Calculated properties

DFT-PBEsol run on CdHgTe2 in P3m1 finished: calculated density = 6.846 g/cc, average nearest-neighbour interatomic distance = 2.816 Å, lattice parameter a = 4.596 Å, cell length c = 7.533 Å, average distance from the Hg site to its 4 nearest neighbors = 2.821 Å
DFT-PBE run on Ge8S2Se3Te3 in Pmm2 finished: calculated density = 5.330 g/cc, average nearest-neighbour interatomic distance = 2.629 Å, lattice parameter a = 4.081 Å, b-axis length = 8.158 Å, cell length c = 11.84 Å, average distance from the Ge site to its first coordination shell = 2.890 Å